First-principles data

## Mn5Si2O10 (space group #14)
r2SCAN+U results
volume: 11 A^3/atom

## Tb2Mn3Si5 (terbium manganese silicide) (space group #128)
DFT-r2SCAN results
volume: 16 A^3/atom